First-principles data

Formula	System	Theory	Remark	E_bind (> 0 if bound) relative to interstitial F 5.0 Å into amorphous InGaZnO4, E_F at VBM (a-InGaZnO4) [eV]	Binding energy (positive if bound) relative to interstitial F 5.0 Å into the amorphous InGaZnO4, Fermi level at mid-gap of amorphous InGaZnO4 [eV]	E_b(F) referenced to F interstitial 5.0 Å inside a-InGaZnO4, bound > 0, E_F = E_C of a-InGaZnO4 [eV]
Al on Ga's site with added F near the interface of amorphous HfO2 on amorphous InGaZnO4	6.4 Å into the amorphous InGaZnO4 from interface 1	hybrid DFT (HSE06)	one site in one model; not checked against measurements	0.25	0.25	0.25